First-principles data

PBEsol on r2SCAN geometries gives the (111) CTB in cubic ZnS (space group F-43m, No. 216) (rotational twin, 3% out-of-plane tensile strain, constant-stress energetics (work against the stress included)) (remark: not checked against measurements) a planar fault energy of 3.2 mJ/m².
r²SCAN gives CaF2-type CoSi2(110) with a single adsorbed H atom per supercell (surface area per cell: 120 Å²) (remark: not checked against measurements; the bare face reconstructs in this cell) a k∥-conserving fraction of electron reflection of 0.78 and a fraction of electron reflection that is interband of 0.36.
HSE predicts that interstitial O in amorphous InGaZnO4 (cooled at 270 K/ps) (at a site where it rests at charge 0 as a peroxide ion, with O bonded to Zn at 2.00 Å, In at 2.09 Å, and O bonded to In at 2.12 Å, Zn at 2.27 Å, Zn at 2.32 Å, Fermi level at the conduction band minimum, against ½O2) (remark: a learned potential made the glass; not checked against measurements, and a related check on crystals missed; a single hole may be bound too weakly; one site in one model; includes a lasting rearrangement of the glass) has a defect formation energy E^f[X^q] for q = -1 of -0.55 eV.
TASK predicts that defect complex of an oxygen vacancy and an added nitrogen atom near the a-Al2O3/a-InGa3Zn2O8 heterointerface (d_int = 0.7 Å (in a-Al2O3, from interface #1)) (remark: one site in one model; shallow levels aren't counted; includes a wider rearrangement of the stack; a charge that is stable in HSE06 wasn't tried in r2SCAN) has a stable charge state q at EF = EV (amorphous InGa3Zn2O8) of 1 e and an equilibrium charge state at EF = EC in a-InGa3Zn2O8 of -1 e.
r2SCAN+rVV10 gives wurtzite Al0.75Sc0.25N with Lu on 12.5% of the cation sites (stress-free, one quasi-random Al30Sc12Lu6N48 cell) (remark: this method missed its lab check) an electromechanical coupling coefficient k_t² of 22.3 %.
scalar-relativistic Hartree-Fock gives an isolated system of one neutral arsenic atom and one neutral silver atom (CM-frame energies, classical scattering off the repulsive wall of the lowest electronic state found) (remark: not checked against measurements) a σm at 100 eV of 4.52 Å², a σm at 300 eV of 2.93 Å², a σm at 1000 eV of 1.60 Å² and a σm at 3000 eV of 0.841 Å².
r2SCAN+rVV10 on rescaled rev-vdW-DF2 geometries predicts that a substitutional Ga atom in the top layer of Mo(100) (remark: the same calculation in rev-vdW-DF2 missed its lab check on pure metals) has an E_subst for Ga replacing Mo, with μ(Ga) = E(GaH3, gas) − (3/2)E(H2, gas) and μ(Mo) = E(solid Mo) per atom of -3.23 eV.
r²SCAN predicts that the V_F–V_Ca pair in cubic CaF2 (space group Fm-3m, No. 225) (charge state -1) (remark: such values missed their lab check, which had only other elements) has an initial-state F 1s core-level binding energy shift relative to the pristine crystal for an atom 2.3 Å from the defect center of -1.01 eV, an initial-state F 1s BE shift vs. the perfect crystal (avg. of 2 atoms, 2.4 Å from defect center) of -1.02 eV, an initial-state Ca 2p BE shift vs. the perfect crystal (avg. of 3 atoms, 3.1 Å from defect center) of -0.45 eV, an initial-state F 1s BE shift vs. the perfect crystal (avg. of 3 atoms, 3.2 Å from defect center) of -1.25 eV, an initial-state F 1s BE shift vs. the perfect crystal (avg. of 3 atoms, 3.3 Å from defect center) of -0.13 eV and an initial-state F 1s core-level binding energy shift relative to the pristine crystal for an atom 3.8 Å from the defect center of -1.30 eV.
r²SCAN predicts that a Zn atom (bonded to 3 O; to 4 O without the defect; 1.69 Å from the defect) at an O vacancy (charge 0; the missing O was bonded to 2 In and 2 Zn; nearest metals Zn at 1.7 Å, In at 2.0 Å, In at 2.1 Å, Zn at 2.4 Å and In at 3.2 Å) in amorphous In-Ga-Zn oxide (In:Ga:Zn = 1:1:2) (remark: not checked against measurements; a learned potential made the glass; with the core hole its sign may differ) has a ΔEB(Zn 1s, initial state) with respect to the pristine-film Zn average of 0.50 eV and a Zn 1s BE shift (initial state only, same atom, defective minus pristine) of 0.68 eV.
r2SCAN+rVV10 predicts that Pbcn-phase HfO2 (polar-phase (011) in-plane lattice, ε∥ = +3%, this phase in its lowest-energy epitaxial orientation) has an effective coordination number of hafnium of 5.9, an average bond length of Hf of 2.084 Å, an effective coordination number of oxygen of 2.9 and an average bond length of O of 2.084 Å.
ωB97M-V//ωB97X-D3(BJ) predicts that the gas-phase dissociation POBr2⁻ → PBr2⁻ + O (remark: not checked against measurements) has a fragmentation energy at 0 K of 6.79 eV.
transition-state theory on HSE06-D3(BJ)//r2SCAN+rVV10 predicts that the reaction O-H* + MoO2Cl2 → O-MoO2Cl* + HCl at a full inhibitor layer of butanethiol (bound by BuSH + OH* → C4H9S* + H2O; 2.7 per nm²), less one molecule per cell, on amorphous TiO2 with 4.1 OH per 100 Å² of surface (1.46 nm² periodic slab, gas held at 10 Pa) (remark: not checked against measurements; one patch of a glass that a learned potential made; with estimated vibrations) has a log10(r_net / s⁻¹) per site at 250 °C, competing reactions neglected of 3.0, a log10(r_net / s⁻¹) per site at 400 °C, competing reactions neglected of 2.7 and a log10(r_net / s⁻¹) per site at 550 °C, competing reactions neglected of 2.1.
r²SCAN gives an O atom (bonded to 3 Hf at 2.07 to 2.23 Å; 5.0 Å into the amorphous HfO2 from the electrode's outer plane) in a stack of W(110)/a-HfO2/W(110) (+6.2 O/nm²) (remark: one small model of the interface; the stack has a lower, rebuilt form) a net atomic charge of O from Bader analysis of the ground state of -1.32 e and an on-site electron population difference, core-hole state minus ground state, in bands within ~1 eV of EF of 0.00.
non-spin-polarized r2SCAN+rVV10//rev-vdW-DF2 gives the reaction AlH2(N(CH3)3)* → AlH2* + N(CH3)3* on Cu(111) (remark: the same calculation in rev-vdW-DF2 missed its lab check; these minima needn't be the lowest) a ΔE‡_fwd relative to the local minimum adjoining the TS on the reactant side of 0.833 eV and an Ea,rev from the local minimum directly following the TS of 0.198 eV.
HSE06 on r2SCAN geometries predicts that a Ga atom (bonded to 5 O at 1.84 to 2.24 Å) in amorphous In-Ga-Zn oxide (In:Ga:Zn = 3:1:2) (defect-free, quenched sample 4) (remark: such values missed their lab check; a learned potential made the glass) has a quadrupole interaction constant C_Q of the ⁷¹Ga nucleus of 24.2 MHz.
r2SCAN+rVV10 predicts that the enol form of acetylacetone adsorbed on the clean RuO2(110) surface (non-dissociative adsorption, θ = 0.85 nm⁻²) (remark: this method missed its lab check; the slab's magnetism is unchecked; the slab's magnetism is probably much exaggerated; at best metastable, as a reacted form is lower in r2SCAN+rVV10) has an energy of adsorption, negative when adsorption is favorable of -2.21 eV.
HISS + transition-state theory with a kT/h prefactor gives an O vacancy near the interface of monoclinic-phase HfO2(001) on an amorphous SiO2 layer (0.6 Å into the amorphous SiO2 from interface 1, total charge 0, reaction: the O vacancy + H2 → 2 H on its cations) (remark: one path at one site in one model; a lower spin state wasn't relaxed; not checked against measurements) a log10 of the zero-point-energy-corrected forward reaction frequency in Hz (s⁻¹) at 125 °C of 7.4, a log10 of the zero-point-energy-corrected forward reaction frequency in Hz (s⁻¹) at 400 °C of 9.9, a log10 of the ZPE-corrected reverse rate constant in s⁻¹ at 125 °C of -13.2 and a log10 of the ZPE-corrected reverse rate constant in s⁻¹ at 400 °C of -2.3.
PBEsol + Landauer transport predicts that interstitial C at the (8 -9 1 5)/(4 -3 -1 -15) asymmetric grain boundary (86°) of hcp Ru (stability rank 80 (of 84 sites, from the most stable down) by ML interatomic potential, 0.97 solute atoms per nm² of area) (remark: the same calculation in r2SCAN missed its lab check on pure metals' clean boundaries) has a segregation-induced change in GB specific resistance of 0.041 fΩ m², an AR of 0.857 fΩ m², a mean probability of electron backscattering into the (8 -9 1 5) grain for incidence from that grain of 55.4 %, a mean probability of electron backscattering into the (4 -3 -1 -15) grain for incidence from that grain of 61.2 % and a Landauer conductance divided by cross-sectional area of 0.6806 ×10¹⁵ S/m².
HSE predicts that interstitial H near the interface of amorphous ZrO2 on amorphous SiO2 (4.6 Å into the amorphous ZrO2 from interface 1, bonded to 1 O at charge +1, bonded to 3 Zr at charge -1) (remark: one site in one model; shallow levels aren't counted; its depth differs with its charge) has a stable charge state q at EF = EV (amorphous ZrO2) of 1 e and an equilibrium charge state at EF = EC in a-ZrO2 of -1 e.
GGA-PBEsol gives La_Hf in the TiN(001)/m-HfO2(010)/TiN(001) stack with 7.5 excess O per nm² (distance to the outermost electrode plane 3.0 Å, interface 1, in HfO2 (monoclinic), coordination 7 O, sheet density 9.4×10¹³ cm⁻²) (remark: one site in one model; includes another atom's leaving its site; includes a wider rearrangement of the stack; not checked against measurements) a formation energy at the electrode Fermi level, referenced to dhcp La and hcp Hf of 1.59 eV.
rev-vdW-DF2//r2SCAN+rVV10 predicts that the reaction O-[C2H6ClSi]* + MoCl5 → O-MoCl4* + [C2H6ClSi]Cl at a full inhibitor layer of dichlorodimethylsilane (bound by SiMe2Cl2 + H* → SiC2H6Cl* + HCl; 2.8 per nm²) on amorphous SiO2 with 4.1 OH per nm² (1.45 nm² cell) (remark: not checked against measurements; one patch of a glass that a learned potential made; the slab has a lower form) has a ΔE, separated reactants → adsorbed products of -0.15 eV and a reaction energy to the fully separated products, referenced to the separated reactants of 0.27 eV.
ωB97M-V//ωB97X-D3(BJ) predicts that the gas-phase dissociation NbFCl⁻ → NbCl⁻ + F (remark: not checked against measurements; a ground state's spin is unsure) has a fragmentation energy at 0 K of 6.68 eV.
r2SCAN+rVV10//rev-vdW-DF2 gives the reaction Ni(iPr-amd)2(g) + SiH3N(CH3)2(g) → NiSi(s) + 2 CH3CH(CH3)NCHCH3(g) + 2/3 CH2CCH2(g) + CH3NCH2(g) + 2 CH3CN(g) + 11/3 H2(g) (iPr-amd: N,N'-diisopropylacetamidinate) (remark: this method missed its lab check, putting depositions too far uphill) a ΔEel for the reaction of 5.03 eV, a Gibbs free energy of reaction at 200 °C and 1 bar partial pressure of each gas of -1.27 eV, a Gibbs free energy of reaction at 300 °C and 1 bar partial pressure of each gas of -2.37 eV and a Gibbs free energy of reaction at 400 °C and 1 bar partial pressure of each gas of -3.48 eV.
BEEF-vdW on rescaled rev-vdW-DF2 geometries gives a substitutional Al impurity at a lattice site 1.2 Å beneath the (110) surface of Rh (remark: the same calculation in rev-vdW-DF2 missed its lab check on pure metals) an E_f(Al_Rh) with respect to solid Al and Rh of -2.12 eV.